Simulation summary

1. the reaction Ru(cyclo[CCHCHCHCHCH])(chd)* → Ru(chd)* + cyclo[CCHCHCHCHCH]* on Ru(10-15), chd: 1,3-cyclohexadiene: rev-vdW-DF2 breaking Ru-C bond distance at the TS 3.15 Å, abs(ν_imag) at the TS, rigid slab 47 cm^-1, q_ads(TS), net Bader charge -0.53 e, ZPE correction to the forward barrier 0.02 eV
2. N on O's site in amorphous In-Ga oxide (In:Ga = 2:1), at an O site originally bonded to Ga at 1.87 Å, Ga at 1.92 Å, In at 2.24 Å: HSE06 (remark: a learned potential made the glass; not checked against measurements, and a related check on crystals missed; the RPA puts such levels lower in energy; one site in one model; may include the glass's own relaxation) (1+/1-) charge transition level below the CBM 0.25 eV
3. C [Fd-3m], interstitial Ti, neutral, 1e20 defects/cm³: r2SCAN + T-matrix and Boltzmann transport (remark: this method missed its lab check) lattice thermal conductivity at 300 K with defect scattering from force-constant changes only (defect mass neglected) 711 W/(m K)
4. alpha-GaN, Ge incorporated on the N sublattice (Ge(N)), M_tot = 1 μ_B at q = 0, M_tot = 0 μ_B at q = -1: HSE06 (0/1-) charge transition level above the VBM 1.85 eV, (0/1-) charge transition level below the CBM 1.36 eV